DFT results

Formula  Symmetry  System  Functional  Volume [Å³ per atom]
IrZn2Ge  P63/mmc  -  MACE-MPA-0 (machine-learned potential)  16
Pb2HfTiO6  Fm-3m  -  PBEsol  13
ZrAu4  I4/m  +1% biaxial strain in the (001) plane  HSE06  18
BaPbHf2O6  Fm-3m  -  r²SCAN  14
BaLa2O2  I4/mmm  -  r²SCAN  35
Ti5Ta4Pt  P4/mmm  -  MACE-MPA-0 (machine-learned potential)  17
Ti3Si  Fm-3m  -  LDA  15
ordered Cs0.5Na1.5S  P-4m2  -  HSE06  29